{"formula": "TiSi2C3", "sg": "P3m1", "xc": "TASK", "direction-averaged hole mass mh (harmonic mean) [m_0]": 0.779}
{"formula": "Hg2Mg2TeSe3", "sg": "Fmm2", "xc": "r2SCAN meta-GGA", "direction-averaged hole mass mh (harmonic mean) [m_0]": 0.263, "Γ-point frequency of the computational cell's topmost phonon branch [cm-1]": 277.1, "excess enthalpy over a mechanical mixture of P-4m2 MgHgTe2 and P-4m2 MgHgSe2 [meV atom⁻¹]": 7.515}
{"formula": "MgScNO", "sg": "Pmma", "xc": "r2SCAN meta-GGA", "direction-averaged hole mass mh (harmonic mean) [m_0]": 0.571}
{"formula": "AlGaIn3P5", "sg": "R3m", "xc": "r2SCAN meta-GGA", "direction-averaged hole mass mh (harmonic mean) [m_0]": 0.234}
{"formula": "BiBeO3", "sg": "R3", "xc": "MS0", "direction-averaged hole mass mh (harmonic mean) [m_0]": 2.054}
{"formula": "Al2CdSeTe3", "sg": "P1", "xc": "HSE06 hybrid DFT", "remark": "doubtful", "direction-averaged hole mass mh (harmonic mean) [m_0]": 0.707}
{"formula": "PbTl2HgCl4", "sg": "C2/m", "xc": "SOGGA", "direction-averaged hole mass mh (harmonic mean) [m_0]": 0.472}
{"formula": "CaKP", "sg": "P4/nmm", "xc": "DFT (PBEsol)", "remark": "doubtful", "direction-averaged hole mass mh (harmonic mean) [m_0]": 0.382}
{"formula": "PdKCsC2", "sg": "P3m1", "xc": "EV93", "remark": "doubtful", "direction-averaged hole mass mh (harmonic mean) [m_0]": 0.715}
{"formula": "HgTeSeS", "sg": "C2/m", "xc": "HLE16", "direction-averaged hole mass mh (harmonic mean) [m_0]": 0.682}
{"formula": "SrLiSb", "sg": "P4/nmm", "xc": "DFT-LDA", "remark": "doubtful", "direction-averaged hole mass mh (harmonic mean) [m_0]": 0.244}
{"formula": "BiYLi2Te4", "sg": "P2/m", "xc": "mBJ", "direction-averaged hole mass mh (harmonic mean) [m_0]": 0.323}